1. MgY5Sc4 in P4/mmm, (110) surface, 9.7 Å film: r2SCAN calculated E_g 0.00 eV
2. platinum palladium selenide (Pt2PdSe6) in P-31m: HSE06+D3(BJ) calculated E_g 0.00 eV
3. SrSbO2Cl in Cmcm, (100)-oriented surface, 11.3 Å thick film: HSE12 calculated E_g 3.19 eV
4. Hf4SSe6Te in Cm, sheet, 2 layers: optB88-vdW calculated E_g 0.32 eV